First-principles data

Task: estimate the GGA-PBEsol result for HfZrTiN3 [P63mc].
Answer: ΔHf -1.81 eV atom⁻¹

Task: estimate the PET-OMAD-S (machine-learned potential) result for Ru₄Al₃Ge [#229].
Answer: Hill shear modulus 104.5 GPa, VRH Young's modulus 269.1 GPa, maximum phonon frequency at Γ (simulation cell) 351.5 cm⁻¹, enthalpy of mixing ΔH_mix from the Pm-3m end members RuAl and RuGe -41.05 meV/atom, νH 0.287 and polycrystalline longitudinal sound velocity 6.302 km/s

Q: What does GGA-PBEsol give for Cu₂O (dicopper oxide) [#225]?
A: The frequency of the lowest Γ-point optical mode (negative values denote imaginary frequencies) is -324.4 cm⁻¹.

Q: What does r2SCAN meta-GGA give for Ta₃In [#123] (+1.6% uniaxial strain along [001])?
A: The length of lattice vector a is 3.416 angstrom, the length of lattice vector c is 6.455 angstrom, the density is 14.50 g cm⁻³, the average nearest-neighbor distance is 2.868 angstrom, the shortest In–neighbor distance in the first coordination shell is 2.986 angstrom and the longest In bond length in the first coordination shell is 3.416 angstrom.

Q: What does GGA-PBEsol give for CsRbK₂BeAs₂ [#160]?
A: The CBM effective mass is 0.26 m0.

Task: estimate the r2SCAN meta-GGA result for ordered Sn₀.₅Ge₀.₂₅Si₀.₂₅ [#25].
Answer: ΔHf 0.12 eV atom⁻¹

Q: What does BEEF-vdW give for Na₂AgAsTe₄ [#82]?
A: The ΔHf is -0.30 eV atom⁻¹.

Q: What does rVV10 give for SrBi₂O₄ [#12] (+1.5% biaxial strain in the (100) plane) (remark: without LO-TO splitting)?
A: The top zone-centre optical mode is 631 cm⁻¹.